{"compound": "Pt2B", "space_group": "P6_3/mmc", "system": "point defect Hf_{Pt}, dopant: Hf, 6.25%", "method": "DFT (r2SCAN)", "density of states within about 0.4 eV of the Fermi level [states/eV per atom]": 0.361}
{"compound": "ScRu2RhGa4", "space_group": "R-3m", "method": "WC", "density of states within about 0.4 eV of the Fermi level [states/eV per atom]": 0.373}